Task: estimate the r²SCAN+rVV10 result for tetrakis(dimethylamido)hafnium adsorbed on a full inhibitor layer of aniline (bound by aniline → C6H6N* + H*; 4.5 per nm²) on bare TiSi2(001) in the C54 phase (lateral cell area: 1.57 nm²) (remark: the slab has a lower form).
Answer: shortest distance from the molecule's Hf to an inhibitor's H 3.19 Å, height of the precursor's Hf above the undisturbed layer's top heavy atom 3.6 Å and net Bader charge of the adsorbed molecule 0.00 e

Q: What does HSE06 hybrid DFT give for Mg and Sn co-doped wurtzite GaN (4.17% and 4.17% of cation sites, respectively) (zero stress, one Ga44Mg2Sn2N48 special quasirandom structure (SQS)) (remark: not checked against measurements)?
A: The static permittivity perpendicular to c (at fixed strain) is 9.36 and the static permittivity along c (at fixed strain) is 10.45.

Q: What does r²SCAN with half a core hole give for an O atom (neighbours Ga at 1.89 Å (which has 4 O), Ga at 1.91 Å (4 O), Zn at 2.06 Å (5 O), Zn at 2.11 Å (4 O)) in a-InGaZnO (In:Ga:Zn = 1:3:6) (quenched, defect-free, sample ID 1, 1 eV broadening applied, energy calibrant: measured ZnO peak) (remark: such values missed their lab check; a learned potential made the glass)?
A: The onset of the O K-edge absorption (where the cross-section reaches 0.25 Mb) is 533.34 eV, the centroid of the O K-edge absorption (over 528 to 548 eV) is 538.97 eV and the peak energy of the O K-edge absorption (the only peak) is 538.0 eV.

Task: estimate the r²SCAN with HSE06 band edges result for the point defect Au(Ti) in rutile (O2Ti) (optimal growth conditions for doping, Au at 0 eV and Ti at -7.76 eV on a chemical-potential scale where the pure elements are 0) (remark: not checked against measurements).
Answer: formation energy with Fermi level at valence band top (charge +1) 1.59 eV, formation energy with Fermi level at valence band top (charge 0) 3.26 eV, formation energy with Fermi level at valence band top (charge -1) 4.91 eV, formation energy with Fermi level at valence band top (charge -2) 7.14 eV, formation energy with Fermi level at valence band top (charge -3) 9.58 eV and formation energy with Fermi level in mid gap 3.22 eV

Task: estimate the r2SCAN meta-GGA result for Au migration by the vacancy mechanism in TiC (space group Fm-3m) (on C's site, paired with a vacancy of C, rich limits set by the pure elements or spontaneous vacancies, ignoring other compounds) (remark: this method missed its lab check; diffusion in real samples may be far faster).
Answer: activation energy of diffusion with equilibrium vacancies (Ti-rich) 3.09 eV and activation energy of diffusion with equilibrium vacancies (C-rich) 3.88 eV

Q: What does r²SCAN+rVV10//rev-vdW-DF2 give for surface-bound Si(CH3)3(N(C(CH3)(NCH3))(CH3)) on a (111)-oriented iridium substrate (remark: the same calculation in rev-vdW-DF2 missed its lab check on binding energies)?
A: The harmonic free energy of adsorption at 10 Pa (200 °C) is -0.68 eV, the harmonic free energy of adsorption at 10 Pa (300 °C) is -0.31 eV and the harmonic free energy of adsorption at 10 Pa (400 °C) is 0.06 eV.

Task: estimate the HSE06 on r²SCAN+rVV10 geometries result for wurtzite ZnO alloyed with Mg at 16.7% of the cation sites (zero stress, one Zn40Mg8O48 special quasirandom structure (SQS)) (remark: this method missed its lab check).
Answer: theoretical band gap (counting any defect levels) 3.0 eV

Q: What does DFT (PBEsol) give for CaCdPt (space group Pnma, #62) (r²SCAN meta-GGA geometry, axes labelled c, a, b from longest to shortest)?
A: The mean Fermi velocity is 6.87 ×10⁵ m/s.

Task: estimate the ωB97M-V/SMD//B3LYP-D4 with no outer waters result for the C4H4O4 molecule in water (singlet, protonated at carboxyl O ×2; ligand, in any protonation state: maleate).
Answer: HOMO energy -10.533 eV, LUMO energy (may be a diffuse state) 0.325 eV, continuum solvation energy -55.9 kJ/mol and dipole moment 3.87 D

Task: estimate the HSE06 on r²SCAN geometries result for an In atom (bonded to 6 O; 3.68 Å from the defect) at an O vacancy (charge +2; the missing O was bonded to 2 In, 1 Ga and 1 Zn; nearest metals Zn at 2.2 Å, Ga at 2.4 Å, In at 2.4 Å, In at 2.6 Å and Zn at 3.5 Å) in a-InGaZnO (In:Ga:Zn = 2:1:1) (remark: such values missed their lab check, which had only other elements; a learned potential made the glass).
Answer: quadrupole coupling C_Q of ¹¹⁵In 186 MHz

Task: estimate the HSE06 hybrid DFT result for a single N-for-O substitution in amorphous-phase InGaZnO4 (oxygen site, original nearest neighbors: Ga 1.83 Å, Zn 1.93 Å, Zn 1.96 Å) (remark: a learned potential made the glass; not checked against measurements, and a related check on crystals missed; a single hole may be bound too weakly; one site in one model; includes a lasting rearrangement of the glass).
Answer: transition level below conduction band (+1/0) 1.44 eV and transition level above valence band (+1/0) 1.14 eV

Q: What does r²SCAN+rVV10 give for W-site Ga in free-standing 2H-WS2 single layer (remark: such values missed their lab check)?
A: The transition level above valence band (-1/-2) is 2.09 eV, the transition level below conduction band (-1/-2) is -0.12 eV and the transition level relative to the vacuum level (-1/-2) is -3.86 eV.

Task: estimate the RPBE on r²SCAN geometries result for Au on Ru's site in amorphous Ru37Ta37N26 (mean over sites) (remark: not checked against measurements; a learned potential made the glass; only 2 sites gave a value; sites were chosen for an easy hop of the host's atom).
Answer: binding energy to a neighbouring Ru vacancy (positive if they attract) -0.01 eV

Q: What does ωB97M-V//ωB97X-D3(BJ) give for the reaction MnBr2⁺(g) → MnBr(g) + Br⁺(g) (remark: not checked against measurements; spin-contaminated)?
A: The dissociation energy at 0 K is 5.37 eV.

Q: What does r²SCAN + transition-state theory with r²SCAN vibrations give for Ti–vacancy pair on the Si sublattice in SiTi (space group Pnma, #62) (remark: this method missed its lab check on diffusion in compounds; uses lower magnetic states in which it wasn't relaxed)?
A: The log10 of the defect's own diffusion coefficient in cm²/s at 300 °C (along b) is -16.3.

Q: What does LAK on r²SCAN geometries give for an O atom (bonded to 3 Ga; 3.54 Å from the defect) at an O vacancy holding one H (charge +1; as H on metal; the missing O was bonded to 3 Ga; nearest metals Ga at 1.8 Å, Ga at 2.2 Å, Ga at 2.4 Å, Ga at 3.3 Å and Ga at 3.5 Å) in gallium zinc oxide (amorphous, 5 Ga per 1 Zn) (remark: such values missed their lab check; a learned potential made the glass)?
A: The quadrupole coupling C_Q of ¹⁷O is 5.62 MHz.

Q: What does r²SCAN+rVV10 give for single Sn atom on freestanding pristine monolayer WS2 in the 1H phase (as adsorbed) (remark: this method missed its lab check)?
A: The distance from the sheet's mid-plane is 4.12 Å.

Task: estimate the r²SCAN+SOC + Boltzmann transport with a constant mean free path result for Al2Au2Sr (space group P4/nmm, #129) (crystal structure from r2SCAN) (remark: the same calculation in r2SCAN missed its lab check; the mean Hall coefficient's sign depends on the scattering that is assumed; so anisotropic that a polycrystal's value can lie far from the mean).
Answer: ordinary weak-field Hall coefficient at 295 K (negative if electron-like) (field along a) -0.096 ×10⁻¹⁰ m³/C, ordinary weak-field Hall coefficient at 295 K (negative if electron-like) (field along c) 0.507 ×10⁻¹⁰ m³/C and ordinary weak-field Hall coefficient at 295 K (negative if electron-like) (averaged over directions) 0.105 ×10⁻¹⁰ m³/C

Task: estimate the PBE0-D3(BJ)//ωB97X-D3(BJ) result for the gas-phase ion-pair formation e⁻ + Ta(NtBu)(NEtMe)3 → Ta(NtBu)(NEtMe)2⁻ + NEtMe⁺ (rearranged) + e⁻ (remark: not checked against measurements).
Answer: thermochemical threshold energy at 0 K 8.72 eV

Task: estimate the r²SCAN+rVV10 result for layered hexagonal (held flat) GaN with Y on 33.3% of the cation sites (clamped to the wurtzite phase's (0001) plane at +1% biaxial strain, one quasi-random Ga32Y16N48 cell).
Answer: volume per cation site 25.81 Å³, c/a ratio 1.475 and mean in-plane stress (positive if tensile) -9.2 GPa

Q: What does r2SCAN meta-GGA give for the point defect B(Ga) in α-Ga2O3 (space group R-3c, #167) (charge-neutral defect, B displaced from the lattice site after relaxation)?
A: The displacement of B from the lattice site is 0.84 Å.

Q: What does r2SCAN meta-GGA give for an O atom (bonded to 2 Ga and 1 Zn; 3.70 Å from the defect) at interstitial H (charge +1; as a hydroxyl; nearest metals Zn at 2.5 Å, In at 2.5 Å, Ga at 2.5 Å, Zn at 2.6 Å and In at 2.7 Å) in a-InGaZnO (In:Ga:Zn = 1:3:2) (remark: not checked against measurements; a learned potential made the glass; without the cell's charged background, about 0.2 eV higher per unit of positive charge; with the core hole its sign may differ)?
A: The initial-state O 1s binding-energy shift (relative to its element's mean in the defect-free film) is -0.13 eV and the initial-state O 1s binding-energy shift (relative to the same atom without the defect) is 0.12 eV.

Q: What does scalar-relativistic r²SCAN give for an isolated pair of neutral Be and I atoms (lowest electronic state found, head-on collision, by centre-of-mass energy) (remark: not checked against measurements)?
A: The distance of closest approach (at 1 eV) is 1.625 Å, the distance of closest approach (at 3 eV) is 1.544 Å, the distance of closest approach (at 10 eV) is 1.372 Å, the distance of closest approach (at 30 eV) is 1.134 Å, the distance of closest approach (at 100 eV) is 0.830 Å and the distance of closest approach (at 300 eV) is 0.595 Å.

Task: estimate the r2SCAN meta-GGA result for ZrO2, polar orthorhombic phase (Pca21) ((011) layer biaxially strained by +2%) (remark: not checked against measurements).
Answer: mean static permittivity (at fixed strain) 28.4, static permittivity normal to the film (at fixed strain) 30.0, mean optical permittivity 5.02, static permittivity along the long axis a (at fixed strain) 22.8, static permittivity along b (at fixed strain) 30.7 and static permittivity along the polar axis c (at fixed strain) 31.6